Within r2SCAN+rVV10, one Ar atom in non-crystalline HfO₂ (saddle-point configuration at one amorphous cell's Hf5O5 ring bottleneck, nearest atom 1.35 Å from the center in the gas-free matrix, minimum penetrant–matrix distance Ar–O 2.39 Å) (remark: a learned potential made the glass; bonds of the glass change; a lower path may be missing) is found to have a highest harmonic vibrational wavenumber of the guest in the rigid glass of 370 cm-1 and an ω_harm of the guest (2nd highest mode, fixed host) of 260 cm-1.
One CH4 molecule in amorphous SiCN:H dielectric whose H atomic fraction is 21% (represented by Si₄₆N₃₂C₂₆H₂₈) (energetically preferred site in one glass model, centered 2.16 Å from the nearest atom of the unperturbed network, closest approach H–H at 1.79 Å, guest at rest) was studied in r2SCAN+rVV10 (remark: the glass is a bond-switching model; for the intact gas, which may also react with the glass), where its 7th highest harmonic eigenfrequency of the guest with the glass immobilised equals 1350 cm-1, its 8th highest harmonic eigenfrequency of the guest with the glass immobilised equals 1330 cm-1, its 9th highest harmonic eigenfrequency of the guest with the glass immobilised equals 1300 cm-1, its 10th highest harmonic eigenfrequency of the guest with the glass immobilised equals 420 cm-1, its 11th highest harmonic eigenfrequency of the guest with the glass immobilised equals 410 cm-1 and its 12th highest harmonic eigenfrequency of the guest with the glass immobilised equals 280 cm-1.
One H2 molecule in sp²-bonded amorphous BN (saddle point at one simulation cell's bottleneck, ring of 8 B + 8 N, centred 2.03 Å from the closest atom of the pristine glass, closest contact H···B 2.16 Å) was studied in r2SCAN+rVV10 (remark: the glass is a bond-switching model; for the intact gas, which may also react with the glass), where its highest harmonic vibrational wavenumber of the guest in the rigid glass equals 4400 cm-1, its ω_harm of the guest (2nd highest mode, fixed host) equals 850 cm-1, its 3rd highest guest harmonic frequency in the frozen-host approximation equals 610 cm-1, its 4th highest harmonic eigenfrequency of the guest with the glass immobilised equals 400 cm-1 and its 5th highest harmonic eigenfrequency of the guest with the glass immobilised equals 210 cm-1.
Within r2SCAN+rVV10, one HCl molecule in porous methylated silica glass (SiCOH) containing two CH3 groups per three Si (modeled by Si₂₇C₁₈O₄₅H₅₄) (transition state at a single cell's bottleneck: centre to nearest atom of the empty glass 2.63 Å, shortest guest–glass separation H···O 2.56 Å) (remark: the glass is a bond-switching model; a lower path may be missing) is found to have a highest harmonic vibrational wavenumber of the guest in the rigid glass of 2890 cm-1, an ω_harm of the guest (2nd highest mode, fixed host) of 300 cm-1, a 3rd highest guest harmonic frequency in the frozen-host approximation of 70 cm-1, a 4th highest harmonic eigenfrequency of the guest with the glass immobilised of 60 cm-1 and a 5th highest harmonic eigenfrequency of the guest with the glass immobilised of 40 cm-1.
Within r2SCAN+rVV10, one He atom in organosilicate glass (SiCOH) with one methyl group to each Si (modelled as Si22C22O33H66) (at one cell's lowest site, centred 2.59 Å from the nearest atom of the undisturbed glass, closest contact He to H 2.67 Å, at rest) (remark: the glass is a bond-switching model) is found to have a highest harmonic vibrational wavenumber of the guest in the rigid glass of 110 cm-1, an ω_harm of the guest (2nd highest mode, fixed host) of 90 cm-1 and a 3rd highest guest harmonic frequency in the frozen-host approximation of 60 cm-1.
One CH4 molecule in C₉₆H₅₄ model of a-C:H at 36 at% H (at one cell's bottleneck, in a ring of 17 C atoms, centred 1.57 Å from the nearest atom of the undisturbed glass, closest contact H to H 1.51 Å, at the transition state) was studied in r2SCAN+rVV10 (remark: the glass is a bond-switching model; a lower path may be missing), where its 7th highest harmonic eigenfrequency of the guest with the glass immobilised equals 1350 cm-1, its 8th highest harmonic eigenfrequency of the guest with the glass immobilised equals 1340 cm-1, its 9th highest harmonic eigenfrequency of the guest with the glass immobilised equals 1320 cm-1, its 10th highest harmonic eigenfrequency of the guest with the glass immobilised equals 710 cm-1, its 11th highest harmonic eigenfrequency of the guest with the glass immobilised equals 470 cm-1 and its 12th highest harmonic eigenfrequency of the guest with the glass immobilised equals 470 cm-1.
Within r2SCAN+rVV10, one CH4 molecule in non-crystalline Si₄O₅N₂ (TS at one cell's bottleneck, 6 Si/3 N/3 O ring, center 1.97 Å from nearest undisplaced glass atom, min. contact H–O 1.89 Å) (remark: a learned potential made the glass) is found to have a 13th highest harmonic eigenfrequency of the guest with the glass immobilised of 410 cm-1 and a 14th highest harmonic eigenfrequency of the guest with the glass immobilised of 220 cm-1.
Within r2SCAN+rVV10, one H2O molecule in amorphous Sc2O3 (at one cell's lowest site, centred 1.94 Å from the nearest atom of the undisturbed glass, closest contact H to O 1.26 Å, at rest) (remark: a learned potential made the glass; bonds of the glass change; for the intact gas, which may also react with the glass) is found to have a highest harmonic vibrational wavenumber of the guest in the rigid glass of 2960 cm-1, an ω_harm of the guest (2nd highest mode, fixed host) of 1590 cm-1, a 3rd highest guest harmonic frequency in the frozen-host approximation of 1300 cm-1, a 4th highest harmonic eigenfrequency of the guest with the glass immobilised of 1240 cm-1, a 5th highest harmonic eigenfrequency of the guest with the glass immobilised of 1110 cm-1 and a 6th highest harmonic eigenfrequency of the guest with the glass immobilised of 1020 cm-1.
Within r2SCAN+rVV10, one H2 molecule in non-crystalline TiO₂ (saddle-point configuration at one amorphous cell's Ti5O5 ring bottleneck, nearest atom 1.64 Å from the center in the gas-free matrix, minimum penetrant–matrix distance H–O 1.85 Å) (remark: a learned potential made the glass; for the intact gas, which may also react with the glass; a lower path may be missing) is found to have a highest harmonic vibrational wavenumber of the guest in the rigid glass of 4180 cm-1, an ω_harm of the guest (2nd highest mode, fixed host) of 1050 cm-1, a 3rd highest guest harmonic frequency in the frozen-host approximation of 940 cm-1, a 4th highest harmonic eigenfrequency of the guest with the glass immobilised of 870 cm-1 and a 5th highest harmonic eigenfrequency of the guest with the glass immobilised of 600 cm-1.
One CH4 molecule in amorphous SiCN:H dielectric whose H atomic fraction is 39% (represented by Si₃₆N₂₂C₂₈H₅₄) (saddle point at one cell's diffusion bottleneck, centred 1.97 Å from the closest atom of the pristine glass, with a shortest contact of 1.91 Å (H–H)) was studied in r2SCAN+rVV10 (remark: the glass is a bond-switching model; one of the path's saddles is unconfirmed, so the barrier may be too low), where its 13th highest harmonic eigenfrequency of the guest with the glass immobilised equals 250 cm-1 and its 14th highest harmonic eigenfrequency of the guest with the glass immobilised equals 220 cm-1.
One Ar atom in amorphous ZrO2 (at one cell's lowest site, centred 2.11 Å from the nearest atom of the undisturbed glass, closest contact Ar to O 2.64 Å, at rest) was studied in r2SCAN+rVV10 (remark: a learned potential made the glass; bonds of the glass change), where its highest harmonic vibrational wavenumber of the guest in the rigid glass equals 210 cm-1, its ω_harm of the guest (2nd highest mode, fixed host) equals 160 cm-1 and its 3rd highest guest harmonic frequency in the frozen-host approximation equals 150 cm-1.
Within r2SCAN+rVV10, one Cl2 molecule in organosilicate glass (SiCOH) with one methyl group to three Si (modelled as Si30C10O55H30) (at one cell's bottleneck, in a ring of 9 Si and 9 O atoms, centred 2.11 Å from the nearest atom of the undisturbed glass, closest contact Cl to O 2.58 Å, at the transition state) (remark: the glass is a bond-switching model; a lower path may be missing) is found to have a highest harmonic vibrational wavenumber of the guest in the rigid glass of 550 cm-1, an ω_harm of the guest (2nd highest mode, fixed host) of 210 cm-1, a 3rd highest guest harmonic frequency in the frozen-host approximation of 180 cm-1, a 4th highest harmonic eigenfrequency of the guest with the glass immobilised of 120 cm-1 and a 5th highest harmonic eigenfrequency of the guest with the glass immobilised of 100 cm-1.
Within r2SCAN+rVV10, one HF molecule in a-SiO₂ with OH:Si = 1:6 (Si₃₆O₇₅H₆ cell) (most stable site in a single supercell, center 2.51 Å from the nearest unperturbed host atom, shortest guest–host distance d(H–O) = 1.81 Å, static) (remark: the glass is a bond-switching model) is found to have a highest harmonic vibrational wavenumber of the guest in the rigid glass of 3630 cm-1, an ω_harm of the guest (2nd highest mode, fixed host) of 730 cm-1, a 3rd highest guest harmonic frequency in the frozen-host approximation of 540 cm-1, a 4th highest harmonic eigenfrequency of the guest with the glass immobilised of 160 cm-1, a 5th highest harmonic eigenfrequency of the guest with the glass immobilised of 130 cm-1 and a 6th highest harmonic eigenfrequency of the guest with the glass immobilised of 90 cm-1.
Within r2SCAN+rVV10, one Ne atom in non-crystalline Si₂N₂O (TS at one cell's bottleneck, 6 Si/5 N/1 O ring, center 1.92 Å from nearest undisplaced glass atom, min. contact Ne–O 2.19 Å) (remark: a learned potential made the glass) is found to have a highest harmonic vibrational wavenumber of the guest in the rigid glass of 430 cm-1 and an ω_harm of the guest (2nd highest mode, fixed host) of 200 cm-1.
Within r2SCAN+rVV10, one CO2 molecule in amorphous SiOCN with 11% H (modelled as Si40O40N18C10H14) (at one cell's bottleneck, in a ring of 11 Si, 1 C, 3 N and 7 O atoms, centred 2.17 Å from the nearest atom of the undisturbed glass, closest contact C to H 2.32 Å, at the transition state) (remark: the glass is a bond-switching model; for the intact gas, which may also react with the glass) is found to have a 7th highest harmonic eigenfrequency of the guest with the glass immobilised of 140 cm-1 and a 8th highest harmonic eigenfrequency of the guest with the glass immobilised of 120 cm-1.
Within r2SCAN+rVV10, one He atom in non-crystalline Al₂SiO₅ (TS at one cell's bottleneck, 3 Al/2 Si/5 O ring, center 1.78 Å from nearest undisplaced glass atom, min. contact He–O 2.06 Å) (remark: a learned potential made the glass) is found to have a highest harmonic vibrational wavenumber of the guest in the rigid glass of 760 cm-1 and an ω_harm of the guest (2nd highest mode, fixed host) of 460 cm-1.